Computed values

BaGe3 [Pm-3m, #221], wavelength: 800, thickness: 10 by GGA-PBEsol → C* value in CIELAB colour space 0.00, fraction of incident solar radiation absorbed by a flat surface 22 %, T_vis (daylight, 10 nm thick film) 15 %, spectral bandwidth of optical hyperbolicity 0.00 eV, difference in %R between polarizations (λ = 800 nm) 0 points
Ti3HgN [Pm-3m, #221] by r²SCAN → mass per unit volume 8.26 g cm⁻³, energy above the lowest-energy combination of other phases -35 meV/atom, E_coh 4.83 eV per atom, Fermi-level density of states 0.59 per eV per atom
Ti2NbRe [F-43m] by r²SCAN → net spin moment 0.62 μB/atom
PbSnO3 [R3c] by r²SCAN → mass per unit volume 9.10 g cm⁻³, energy above the lowest-energy combination of other phases 62 meV/atom, E_coh 4.50 eV per atom; vs measured: PbSnO3 (phase not stated): density = 8.1 g/cm³
BaSn3 [P63/mmc, #194] by r²SCAN → r2SCAN resistivity of a square wire of width 8 nm at 300 K 20.7 micro-ohm cm
LiBiSe2 [P3m1] by r²SCAN → net spin moment 0.00 μB/atom
YBC [C2/m, #12] by r²SCAN → mean atomic volume 14.1 Å3/atom
Cs2ZrF6 [P-3m1] by r²SCAN+rVV10 → mass per unit volume 4.60 g cm⁻³, energy above the lowest-energy combination of other phases -58 meV/atom, E_coh 5.17 eV per atom